IrO2 in I41/amd by DFT (r2SCAN) → formation energy per atom -0.5 eV/atom [experiment: IrO2 (tetragonal, P42/mnm): formation enthalpy -249.4 kJ/mol, or -0.8616 eV/atom (298 K)]
Y5C in P63/mmc, no. 194 by DFT (r2SCAN) (remark: the magnetic order is undecided) → magnetization M 0.1 Bohr magnetons per atom
LuYMgSnO6 in Pc, no. 7 by DFT (r2SCAN) → mean atomic volume 12 A^3/atom
TlMgGaF6 in Imma, no. 74 by DFT (r2SCAN) → mass density 5.21 g cm⁻³, decomposition energy (negative if stable) 0 meV atom⁻¹, cohesive energy 4.36 eV/atom
Ga7C in Cm, no. 8 by DFT (r2SCAN) → mean atomic volume 19 A^3/atom
Sr5CoP4 in P21, no. 4 by DFT (r2SCAN) → calculated minimum direct band gap 0.94 eV
AlOsO4 in P-421m, no. 113 by DFT (r2SCAN) → formation energy per atom -2.0 eV/atom
ZrRuO4 in P-1, no. 2 by DFT (r2SCAN) → formation energy per atom -2.4 eV/atom
Be4P2S in I-4m2 by r2SCAN+rVV10 → compression modulus 98 GPa
Co2FeRuS5 in I-4, no. 82 by r2SCAN+rVV10 → mean atomic volume 16 A^3/atom
C20H2O10N20Se18 in P-1, no. 2 by HSE06+D3 → calculated minimum direct band gap 1.03 eV, mass density 3.09 g cm⁻³, decomposition energy (negative if stable) 506 meV atom⁻¹
InGaTiO5 in Pnma, no. 62 by r2SCAN+U → mass density 5.92 g cm⁻³
Fe7Mo3O18 in P42/mcm by r2SCAN+U (remark: the magnetic order is undecided) → magnetization M 0.1 Bohr magnetons per atom
LaSbTe3 in P4/nmm, no. 129 by r2SCAN+rVV10 → magnetization M 0.0 Bohr magnetons per atom
BaCoN in Pnma by DFT (r2SCAN) → formation energy per atom -0.6 eV/atom
CaNiAu5As3 in Pmn21, no. 31 by DFT (r2SCAN) → mean atomic volume 19 A^3/atom